trisilylamine adsorbed on dried amorphous SiO2, with strained, exposed Si and 1.4 free OH per nm², coverage 0.69 per nm², reacted: split into Si2NH6 (on Si) and SiH3 (on O), 1 Si-N bond opened; ωB97M-V//r²SCAN+rVV10 (remark: the same calculation in r2SCAN+rVV10 missed its lab check; one small patch, and a learned potential made the glass; the surface is metastable, as it has a lower form; other products may be lower); reactive adsorption energy from the gas (negative if exothermic): -2.60 eV
SiCl2 adsorbed on Si(100)-(2×1), with one H on each dimer atom, coverage 0.85 per nm², reacted: its Si on 2 Si, inserted into a surface bond, and in the surface 1 Si-Si bond opened; RPBE-D3//r²SCAN+rVV10 (remark: not checked against measurements; other products may be lower); reactive adsorption energy from the gas (negative if exothermic): -0.60 eV